{"compound": "Au₂Ag₂Pd₅", "space_group": "#2", "method": "HSE06 hybrid DFT", "calculated bandgap [eV]": 0.0}
{"compound": "PmO₃H₃", "space_group": "#176", "method": "r2SCAN meta-GGA", "formation energy per atom [eV atom⁻¹]": -2.1}
{"compound": "Al₂Ca₃Si₂", "space_group": "#71", "method": "r2SCAN meta-GGA", "Fermi-level DOS projected onto Ca 3d orbitals (per eV per Ca atom)": 0.27, "Fermi-level DOS projected onto Al 3p orbitals (per eV per Al atom)": 0.22, "Fermi-level DOS projected onto Si 3p orbitals (per eV per Si atom)": 0.13}
{"compound": "ZnPbCs₂Cl₆", "space_group": "#225", "method": "r2SCAN+rVV10", "formation energy per atom [eV atom⁻¹]": -1.8}